First-principles data

Q: What does HSE06@PBE give for monoclinic GeSiN₂O (001) [P2₁, No. 4] (thickness t = 9.6 Å)?
A: The CBM depth below vacuum is 3.30 eV.

Q: What does DFT (PBEsol) give for L12 lanthanum tristannide (111) (thickness t = 13.7 Å)?
A: The specific surface energy is 0.65 J/m².

Task: estimate the DFT (PBEsol) result for antimony at the arsenic position (SbAs) (site 4 of 5) in monoclinic In₆PAs₅ [Pm, No. 6] (sublattice concentration 1/10).
Answer: theoretical HOMO-LUMO energy gap ΔE_HL 0.000 eV

Task: estimate the RPBE result for B2 ScMg (110) [Pm3̄m, No. 221] (thickness t = 10.1 Å) (remark: doubtful: it includes the strain energy of another functional's geometry).
Answer: specific surface energy 0.99 J/m²

Q: What does DFT (r2SCAN) give for CuPt-ordered AlGaAs₂ (112̄0) [R3m, No. 160] (thickness t = 6.1 Å)?
A: The average nearest-neighbor distance ⟨d_NN⟩ is 2.438 Å, the slab thickness d between the centres of the outermost atoms is 4.469 Å and the shortest interatomic distance is 2.421 Å.

Task: estimate the r²SCAN+D3(BJ) result for orthorhombic Zr₂SiGe (100) [Pmn2₁, No. 31] (thickness t = 7.6 Å).
Answer: WF 3.54 eV

Q: What does DFT (PBEsol) give for chlorine at the phosphorus position (ClP) in tetragonal lithium iron phosphide (LiFeP) [P4/nmm, No. 129] (sublattice concentration 1/8)?
A: The a-axis lattice constant is 3.673 Å, the c is 5.825 Å, the avg. dopant–NN distance (4 neighbors) is 2.167 Å and the relative change in mean atomic volume is 0.001 %.

Task: estimate the DFT (r2SCAN) result for a neutral ruthenium monovacancy (VRu) in B2 SiRu (calculated in a cell of 32 atoms).
Answer: density of electronic states g(E) within roughly 0.4 eV on either side of the Fermi level 0.188 states/eV per atom

Q: What does PET-OMat-S (machine-learned potential) give for ZrTaIr2Si2 [Pmn21] (remark: without LO-TO splitting)?
A: The ω_max(Γ) is 413 1/cm.

Q: What does hybrid DFT (HSE06) give for rhombohedral aluminum indium gallium sulfide (AlInGa₂S₆) [R3, No. 146]?
A: The theoretical energy band gap is 1.95 eV.

Task: estimate the SevenNet-l3i5 (machine-learned potential) result for cubic perovskite HgCsF₃.
Answer: modulus of rigidity (Hill average) 15.55 GPa, E_VRH 42.12 GPa, stiffness matrix element C11 75.46 GPa, stiffness matrix element C12 34.72 GPa and stiffness matrix element C44 12.96 GPa

Q: What does AM05 give for Bi4P4TeS5 [P2/m] (remark: doubtful: the cell and its end members may not have kept one structure)?
A: The mixing energy relative to Bi₂P₂Te₃ and Bi₂P₂S₃ in the R3̄m structure is 42.14 meV atom⁻¹.

Task: estimate the rVV10 result for chlorine at the sulfur position (ClS) (site 3 of 4) in trigonal Mo₄S₄SeTe₃ [P3m1, No. 156] (8.33% Cl doping) (remark: doubtful).
Answer: density of electronic states g(E) within roughly 0.4 eV on either side of the Fermi level 0.163 states/eV per atom

Task: estimate the HSE06@PBE result for tetragonal indium gallium nitride (InGa₂N₃) [I4̄m2, No. 119].
Answer: theoretical widest gap in the density of states around E_F 1.787 eV and theoretical HOMO-LUMO energy gap ΔE_HL 1.787 eV

Q: What does DFT (r2SCAN) give for tin at the indium position (SnIn) in trigonal indium gallium telluride (In₂GaTe₃) [P3̄m1, No. 164] (12.5% Sn doping)?
A: The a-axis lattice constant is 4.355 Å, the c is 10.56 Å, the avg. dopant–NN distance (6 neighbors) is 3.119 Å and the relative change in mean atomic volume is 0.748 %.

Q: What does vdW-DF-cx give for neutral antisite selenium on the molybdenum sublattice (SeMo) (next to 6 S) in trigonal WMoS₃Se [P3m1, No. 156] (calculated in a cell of 36 atoms)?
A: The net spin magnetisation per cell is 0.028 μ_B and the maximum spin magnetic moment on a single atom is 0.009 μ_B.